Computed values

Formula, Symmetry, Theory, Conduction-band effective mass [mₑ]
TaTe2Cl2, "C2/m, no. 12", r²SCAN+rVV10, 0.49
Ra2VS4, "P21/m, no. 11", r²SCAN+rVV10, 5.10
CsKSiF6, "P312, no. 149", r2SCAN, 0.63
Li4FeW3O12, "P2, no. 3", r²SCAN+U, 2.60
KCrF4, "Cmcm, no. 63", r²SCAN+U, 1.40
C4H9O3ReS, "P212121, no. 19", r²SCAN+rVV10, 16.00
K2SrThSe4, "P2/m, no. 10", r²SCAN+rVV10, 0.82
CsRbF3, "Cm, no. 8", r2SCAN, 8.60
RbTiP2O7, "P21/c, no. 14", r²SCAN+U, 8.70
SrBiCuOSe2, "P21/m, no. 11", r2SCAN, 0.44
KCaCoH6, "F-43m, no. 216", r2SCAN, 0.85
RbNaMoS4, "P21/m, no. 11", r²SCAN+rVV10, 1.10
TlAc2CoO6, P4mm, r²SCAN+U, 1.50
Tl2TeCl6, "Fm-3m, no. 225", r²SCAN+rVV10, 0.54
Na3CrO4, P21, r²SCAN+U, 18.00
C20H16O2, "P-1, no. 2", r²SCAN+rVV10, 17.00
Rb3H2(BH4), Cmc21, r2SCAN, 1.30
LiTlY2S4, "Cmcm, no. 63", r2SCAN, 0.69
Rb2GdYS4, "P-3m1, no. 164", r²SCAN+rVV10, 0.66
Y2W2O7, "C2/m, no. 12", r²SCAN+U, 3.30
Sr6Te5Se, "C2/m, no. 12", r²SCAN+rVV10, 0.37
SrN2Br2, "C2/m, no. 12", r²SCAN+rVV10, 1.60
Ca3Ga2Cl8, "C2/m, no. 12", r²SCAN+rVV10, 0.75
La2AlRhO6, "Fm-3m, no. 225", r2SCAN, 0.82
Cs3Na3CdBr8, "R-3m, no. 166", r²SCAN+rVV10, 0.48
Ni(AsF6)2, P-1, r²SCAN+U+rVV10, 10.00
K2FeF6, "C2/m, no. 12", r²SCAN+U, 6.30
Ca2Bi2Se5, "P-3m1, no. 164", r²SCAN+rVV10, 0.29
ordered Na0.5Li0.5TbSe2, "Imma, no. 74", r2SCAN, 0.47
RbMgVCl6, "C2, no. 5", r²SCAN+U+rVV10, 12.00
C2H20CdN6O12S2, "P-1, no. 2", r²SCAN+rVV10, 0.74
Zn3V2O8, "Cmce, no. 64", r2SCAN, 4.00